| crystal | symmetry | method | energy separation between the two highest valence bands [eV] |
|---|---|---|---|
| Bi2Hg3S2Cl8 | C2/m | r2SCAN+rVV10 | 0.01 |
| GaCl2 | Pnna | r2SCAN+rVV10 | 0.00 |
| monoclinic Cu2ZrTeSeS | C2/m, monoclinic | r2SCAN | 0.57 |
| rhombohedral K3Sc3ZrSe8 | R-3m, rhombohedral | r2SCAN+rVV10 | 0.00 |